Calculated properties

formula; system; functional; remark; IR intensity per cell with the field normal to the surface [km/mol]
OH-terminated α-cristobalite SiO2(101) with 4.9 single Si-OH groups per nm²; "band of the O-H stretch of hydrogen-bonded OH bonded to La and Si (the higher in wavenumber of 2 such; one mode per cell) at the reacting site before the step La-O-H* + Hf(NMe2)4 → La-O-Hf(NMe2)3* + HNMe2 (earlier: LaCp3 binds at O-H and loses Cp as CpH, then H2O replaces the grafted group's Cp with OH, releasing CpH (twice)), simulation cell of 1.6 nm²"; r2SCAN+rVV10; "not checked against measurements; other bonds also changed, which the equation doesn't show"; 380